the reaction SiH3CH3* → SiH2CH3* + H* on Si-terminated PtSi(011) (axes b < a < c) precovered with 3.8 CH3 per nm² (periodic surface cell of 1.58 square nanometres) was studied in r2SCAN+rVV10//rev-vdW-DF2 (remark: the same calculation in rev-vdW-DF2 missed its lab check on clean surfaces' barriers), where its activation energy from the adsorbed reactant equals 0.40 eV, its E_a,rev (from separately adsorbed products) equals 1.97 eV and its TS energy vs. gas-phase reactant equals 0.06 eV.

Within transition-state theory on HSE06-D3(BJ)//r2SCAN+rVV10, the reaction SiHCl* → SiCl* + H* (decomposition of an adsorbed fragment; the group's H moves to a surface Ge atom that is bonded to its site) bridging neighbouring atoms of two dimers in one row (Si and Si) on otherwise adsorbate-free Si0.5Ge0.5(001) 2×1 surface, epitaxially strained to Si (−2.0%) (2.36 nm² simulation cell) (remark: r2SCAN+rVV10 missed its lab check on barriers; one random arrangement of the alloy; the reference surface relaxed to a lower form) is found to have a log10 of the rate constant in s⁻¹ at 400 °C of 5.6, a log10 of the rate constant in s⁻¹ at 600 °C of 7.4, a log10 of the rate constant in s⁻¹ at 800 °C of 8.5 and a log10 of the rate constant in s⁻¹ at 1000 °C of 9.3.

the gas-phase ligand exchange between Nb(N(CH3)2)5 and Si2H6 yielding Nb(N(CH3)2)4(SiH3) and SiH3N(CH3)2 was studied in PW6B95-D3(BJ)//ωB97X-D3(BJ) (remark: not checked against measurements), where its enthalpic barrier at 298 K from infinitely separated reactants along the singlet reaction path equals 80.3 kJ/mol.

N on O's site near the interface of amorphous Al2O3 on amorphous InGaZnO4 (0.6 Å into the amorphous InGaZnO4 from interface 2) was studied in HSE06 (remark: one site in one model; a metastable level; the glass itself may hold the carrier; includes a wider rearrangement of the stack; an unsure charge correction; this method missed its lab check), where its (+3/+2) charge transition level above the VBM of amorphous InGaZnO4 equals 1.63 eV and its (+2/+1) charge transition level above the VBM of amorphous InGaZnO4 equals 0.77 eV.